Simulation summary

Q: What does PBEsol ΔSCF on r²SCAN+rVV10 geometries give for a surface Ru atom (bonded to 2 H, O and 9 Ru; 1.1 Å below the adsorbate-free surface's top heavy atom) beside reacted AsH3 (split into As (on Ru) and 3 × H (on Ru)) on Ru(0001), with a quarter layer of O in hcp hollows (2×2) (coverage 0.99 per nm²) (remark: its lab check passed, but had no case like this; other products may be lower)?
A: The Ru 3d5/2 BE (vs. EF, one-point calibration to experiment) is 279.99 eV and the Ru 3d5/2 chemical shift referenced to the substrate's own Ru 3d5/2 line is -0.01 eV.

Task: estimate the r²SCAN ΔSCF on r²SCAN+rVV10 geometries result for a surface Ru atom (bonded to 6 Al and 4 Ru, and to O of the adsorbate; 0.1 Å above the adsorbate-free surface's top heavy atom) beside reacted MoO2Cl2 (split into Cl2MoO (on Al and Ru) and O (on Al and Ru)) on pristine RuAl (110) facet (coverage 1.00 per nm²) (remark: its lab check passed, but had no case like this; its calibration, in a metal, may not carry over; other products may be lower).
Answer: Ru 3d5/2 BE (vs. EF, one-point calibration to experiment) 278.72 eV